First-principles data

We ran optB88-vdW//rev-vdW-DF2 on the reaction Ru(cymene)(chd)* → Ru(cymene)* + chd* on Ru(0001) precovered with 0.6 cymene per nm² (1.59 nm² cell, chd: 1,3-cyclohexadiene, cymene: p-cymene) (remark: the same calculation in rev-vdW-DF2 missed its lab check on clean surfaces' barriers; the clean surface's value is doubtful; DFT didn't follow the whole path; the saddle is mainly another motion than the bond's breaking; it binds differently on the clean surface) and found that its coverage-induced shift of the transition-state energy from its clean-surface value, both relative to the gas phase is 2.61 eV.
We ran r2SCAN+rVV10//rev-vdW-DF2 on the reaction MoO2Br2* + Si* → MoO2Br* + SiBr* on Mo(110) precovered with 10.7 Si per nm² (1.12 nm² cell) (remark: the same calculation in rev-vdW-DF2 missed its lab check on clean surfaces' barriers; the surface itself rearranges; only an estimate, as no saddle converged) and found that its coverage-induced shift of the transition-state energy from its clean-surface value, both relative to the gas phase is 2.80 eV.